Simulation summary

| Crystal | System | Theory | Closest bonding distance of adsorbate S to surface Ga [Å] | Largest change in S-H bond length on adsorption [Å] |
|---|---|---|---|---|
| H2S on unpassivated GaAs(110) | coverage 0.74 × 10¹⁴ cm⁻², molecular state | r²SCAN+rVV10 | 2.51 | 0.029 |